{"formula": "Bi2CoPdO5", "sg": "P2/m, monoclinic", "xc": "r²SCAN+U", "ΔEf [eV per atom]": -1.09}
{"formula": "LiNbO3 (LN)", "sg": "P31c, trigonal", "xc": "HSE06 hybrid DFT", "ΔEf [eV per atom]": -2.62, "observed": "LiNbO3 (R3c): formation enthalpy -1338 kJ/mol"}
{"formula": "ScZrTe3", "sg": "Imm2", "xc": "r2SCAN meta-GGA", "ΔEf [eV per atom]": -1.18}
{"formula": "BaMo2O7 (barium dimolybdate)", "sg": "Pa-3, cubic", "xc": "r2SCAN meta-GGA", "ΔEf [eV per atom]": -2.41}
{"formula": "TlTaS3", "sg": "Pnma", "xc": "r²SCAN+rVV10", "ΔEf [eV per atom]": -0.96}
{"formula": "SiS (silicon monosulfide)", "sg": "Cmc21, orthorhombic", "xc": "r²SCAN+D4", "ΔEf [eV per atom]": -0.49}
{"formula": "YTa6O12", "sg": "Imm2, orthorhombic", "xc": "r2SCAN meta-GGA", "ΔEf [eV per atom]": -2.98}
{"formula": "SnSbSe", "sg": "P3m1, trigonal", "xc": "r²SCAN+rVV10", "ΔEf [eV per atom]": -0.27}
{"formula": "PbSnGe2Te4", "sg": "R3m, rhombohedral", "xc": "r²SCAN+rVV10", "ΔEf [eV per atom]": -0.19}
{"formula": "Ba2Hg(BO3)2", "sg": "Pnnm", "xc": "r²SCAN0", "ΔEf [eV per atom]": -2.50}
{"formula": "MnSc2Se2S2", "sg": "Cm, monoclinic", "xc": "HSE06 hybrid DFT", "ΔEf [eV per atom]": -1.77}
{"formula": "zinc blende lithium chloride", "xc": "r2SCAN meta-GGA", "ΔEf [eV per atom]": -2.06, "observed": "LiCl (Fm-3m): formation enthalpy -408.27 kJ/mol, or -2.1157 eV/atom (powder, 298.15 K, solution calorimetry)"}
{"formula": "Be3GeP2Te2", "sg": "P-4m2, tetragonal", "xc": "r²SCAN+rVV10", "ΔEf [eV per atom]": -0.37}
{"formula": "SrNi3As3", "sg": "Pm-3, cubic", "xc": "r2SCAN meta-GGA", "ΔEf [eV per atom]": -0.53}
{"formula": "NdRhSe", "sg": "P63/mmc, hexagonal", "xc": "r2SCAN meta-GGA", "ΔEf [eV per atom]": -1.31}
{"formula": "CoNi", "sg": "I41/amd, tetragonal", "xc": "r2SCAN meta-GGA", "ΔEf [eV per atom]": -0.01}